First-principles data

Task: estimate the r2SCAN, of the electrons alone, at long wavelengths result for RbKSe in P-62m.
Answer: Δn 0.021 and optical refractive index 1.867

Q: What does r2SCAN, of the electrons alone, at long wavelengths give for Cs<sub>2</sub>SiP<sub>2</sub> in Ibam?
A: The Δn is 0.443 and the optical refractive index is 2.282.